Computed values

We ran r2SCAN shifted to the HSE06 gap on Ac2AlCuO6 (P4/mmm) and found that its ordinary refractive index at 589 nm is 3.71 and its index of refraction along c at a wavelength of 589 nm is 2.54. When AgBHg2S4 (Pmn21) is calculated with r2SCAN shifted to the HSE06 gap, the index of refraction along a at a wavelength of 589 nm is 2.93, the n (E ∥ b, λ = 589 nm) is 2.93 and the index of refraction along c at a wavelength of 589 nm is 3.19. When Ca3GeO9Si2 (P-1) is calculated with r2SCAN shifted to the HSE06 gap, the index of refraction at 589 nm along a principal axis tilted 26° from b is 1.65, the refractive index n at 36° from [100] (λ = 589 nm) is 1.65 and the n(589 nm) at 32° from c is 1.67. When C6FeKN3O3 (R-3) is calculated with r2SCAN+rVV10 shifted to the HSE06 gap, the ordinary refractive index at 589 nm is 1.69 and the index of refraction along c at a wavelength of 589 nm is 1.65. When C14N4Cl4F6 (P-1) is calculated with r2SCAN+rVV10 shifted to the HSE06 gap, the refractive index n at 48° from [100] (λ = 589 nm) is 1.53, the refractive index n at 42° from [100] (λ = 589 nm) is 2.17 and the n(589 nm) at 35° from c is 2.43. When GePb4Te5 (I4) is calculated with r2SCAN shifted to the HSE06 gap + SOC, the ordinary refractive index at 589 nm is 4.89 and the index of refraction along c at a wavelength of 589 nm is 5.88. We ran r2SCAN+U shifted to the HSE06 gap on CoFeO6Yb2 (C2/m) and found that its n(589 nm) at 7° from c is 2.25, its n (E ∥ b, λ = 589 nm) is 2.28 and its 589 nm index of refraction with vibration direction approximately normal to (100) is 2.33. When AgCl8Hg3 (P-1) is calculated with r2SCAN+rVV10 shifted to the HSE06 gap, the principal refractive index at 589 nm (axis nearly normal to the ab plane) is 1.98, the refractive index n at 28° from [100] (λ = 589 nm) is 2.18 and the index of refraction at 589 nm along a principal axis tilted 34° from b is 2.35. We ran r2SCAN+rVV10 shifted to the HSE06 gap on Br3Y2 (C2/m) and found that its 589 nm index of refraction with vibration direction approximately normal to (100) is 2.07, its n(589 nm) at 4° from c is 2.55 and its n (E ∥ b, λ = 589 nm) is 4.34. When C16H16S2 (P21/c) is calculated with r2SCAN+rVV10 shifted to the HSE06 gap, the refractive index n at 19° from [100] (λ = 589 nm) is 1.77, the n (E ∥ b, λ = 589 nm) is 1.92 and the n(589 nm) at 18° from c is 2.03. We ran r2SCAN+rVV10 shifted to the HSE06 gap on BiPu2S6Tl3 (C2/m) and found that its refractive index n at 32° from [100] (λ = 589 nm) is 2.97, its n(589 nm) at 14° from c is 3.04 and its n (E ∥ b, λ = 589 nm) is 3.11. We ran r2SCAN shifted to the HSE06 gap on B3BeNaO6 (Pna21) and found that its index of refraction along a at a wavelength of 589 nm is 1.52, its n (E ∥ b, λ = 589 nm) is 1.58 and its index of refraction along c at a wavelength of 589 nm is 1.51. We ran r2SCAN shifted to the HSE06 gap + SOC on BiCdSe2Br (C2/m) and found that its n(589 nm) at 35° from c is 3.37, its refractive index n at 35° from [100] (λ = 589 nm) is 4.21 and its n (E ∥ b, λ = 589 nm) is 4.70. When HgNpO6Sc (P312) is calculated with r2SCAN shifted to the HSE06 gap, the ordinary refractive index at 589 nm is 2.45 and the index of refraction along c at a wavelength of 589 nm is 2.24. We ran r2SCAN+rVV10 shifted to the HSE06 gap on C18H12F4 (P-1) and found that its n(589 nm) at 37° from c is 1.55, its refractive index n at 36° from [100] (λ = 589 nm) is 1.91 and its index of refraction at 589 nm along a principal axis tilted 48° from b is 4.77. We ran r2SCAN+rVV10 shifted to the HSE06 gap on Br3O2Rb7 (I4/mmm) and found that its ordinary refractive index at 589 nm is 1.65 and its index of refraction along c at a wavelength of 589 nm is 1.77. When Hf3O12Sr4Ti (P-1) is calculated with r2SCAN shifted to the HSE06 gap, the refractive index n at 26° from [100] (λ = 589 nm) is 2.05, the index of refraction at 589 nm along a principal axis tilted 30° from b is 2.06 and the n(589 nm) at 39° from c is 2.06. We ran r2SCAN shifted to the HSE06 gap on AsPO5 (P212121) and found that its index of refraction along a at a wavelength of 589 nm is 1.75, its n (E ∥ b, λ = 589 nm) is 1.75 and its index of refraction along c at a wavelength of 589 nm is 1.74. When KGaI2 (Cm) is calculated with r2SCAN+rVV10 shifted to the HSE06 gap, the n(589 nm) at 14° from c is 2.34, the refractive index n at 10° from [100] (λ = 589 nm) is 2.40 and the n (E ∥ b, λ = 589 nm) is 2.41. We ran r2SCAN+U shifted to the HSE06 gap on Mg6MnO8V (P4/mmm) and found that its ordinary refractive index at 589 nm is 1.88 and its index of refraction along c at a wavelength of 589 nm is 1.82. When GeO6Se2 (P21/c) is calculated with r2SCAN shifted to the HSE06 gap, the n (E ∥ b, λ = 589 nm) is 1.83, the principal refractive index at 589 nm (axis nearly normal to the ab plane) is 1.84 and the refractive index n at 6° from [100] (λ = 589 nm) is 1.92. We ran r2SCAN shifted to the HSE06 gap on NaLi2MnH6 (R3) and found that its ordinary refractive index at 589 nm is 2.01 and its index of refraction along c at a wavelength of 589 nm is 1.89. When Ag2F6Th (Immm) is calculated with r2SCAN shifted to the HSE06 gap, the index of refraction along a at a wavelength of 589 nm is 1.61, the n (E ∥ b, λ = 589 nm) is 1.62 and the index of refraction along c at a wavelength of 589 nm is 1.63. We ran r2SCAN shifted to the HSE06 gap on CuNdSSe2Sr (Cmcm) and found that its index of refraction along a at a wavelength of 589 nm is 2.81, its n (E ∥ b, λ = 589 nm) is 2.73 and its index of refraction along c at a wavelength of 589 nm is 2.77.